crystal & symmetry & system & method & result & measured \\
\hline
trigonal Ni₉Bi & P3̄, No. 147 & double counting: fixed, kelvin: 600 & PBEsol+DMFT at 600 K with a fixed double counting, paramagnetic & calculated paramagnetic-phase band gap from dynamical mean-field theory 0.0 eV; DMFT mass renormalization 2.0; DMFT electronic specific heat coefficient per formula unit 147.5 mJ/(mol K²); max. long-lived local moment m_z (DMFT, PM phase) 0.3 μ_B; max. local √⟨m_z²⟩ (DMFT) 1.04 μ_B & - \\
orthorhombic BaPd₃AuSi & Cmcm, No. 63 & - & the learned potential PET-MAD, at its own relaxed structure and not DFT's & V_0 (MLIP-relaxed structure) 19.27 Å³/atom; formation energy ΔE_f with structures relaxed and evaluated by a machine-learned interatomic potential -0.629 eV/atom; MLIP energy above competing phases (MLIP-relaxed structures) 96 meV per atom & - \\
tetragonal WOsIr₃Cu₅ & P4/mmm, No. 123 & nonmagnetic calculation & DFT (PBE) & volume per atom 13.4 Å³/atom & - \\
Ti4Nb2HgSb & Pmmm & - & r2SCAN meta-GGA & crystallographic density D_x 8.15 g/cc; E_compound − E_competing phases 51 meV per atom; E_coh 4.54 eV/atom; density of states at the Fermi energy 1.10 per eV per atom & - \\
orthorhombic PbSbF₅ & Amm2, No. 38 & - & PBE0 & magnetic moment 0.00 μB per atom & - \\
tetragonal Rb₂PbCl₂F₄ & I4/mmm, No. 139 & - & r2SCAN meta-GGA & magnetic moment 0.00 μB per atom & - \\
Sm3Bi & I-4 & - & r2SCAN meta-GGA & crystallographic density D_x 8.34 g/cc; density of states at the Fermi energy 0.68 per eV per atom & - \\
orthorhombic IrBi₂ & Pnma, No. 62 & - & r2SCAN meta-GGA & volume per atom 26.6 Å³/atom & - \\
hexagonal Co₄NiIr & P6̄, No. 174 & - & r2SCAN meta-GGA & volume per atom 11.4 Å³/atom & - \\
SrLaF5 & I41md & - & r2SCAN meta-GGA & magnetic moment 0.00 μB per atom & - \\
rhombohedral Bi₂MgTe₄ & R3̄m, No. 166 & - & HSE06 with spin-orbit coupling & offset of the lowest direct bandgap above the fundamental bandgap (HSE06 hybrid functional with spin–orbit interaction) 0.00 eV; spin–orbit lowering of the HSE06 gap E_g 1.06 eV & - \\
Li2FeBO4 & I212121 & - & r2SCAN+U & magnetic moment 0.00 μB per atom & - \\
rhombohedral Na₂Pt₃S₄ & R3̄m, No. 166 & - & HSE06 hybrid DFT & formation energy -0.72 eV/atom & - \\
tetragonal AgAuCl₂ & P4₁22, No. 91 & - & r2SCAN+rVV10 & crystallographic density D_x 6.34 g/cc; E_compound − E_competing phases 48 meV per atom; E_coh 2.86 eV/atom & - \\
trigonal AgBiSe₂ & P3̄m1, No. 164 & - & HSEsol & calculated minimum direct energy gap 1.31 eV; crystallographic density D_x 8.12 g/cc & AgBiSe2 (room-temperature phase, hexagonal, P-3m1): density 7.94 g/cm³ (298 K, X-ray) \\
monoclinic Na₂CaO₂ & Cc, No. 9 & - & DD-r2SCANH & lowest direct band-to-band transition energy minus band gap in DD-r2SCANH 0.11 eV & - \\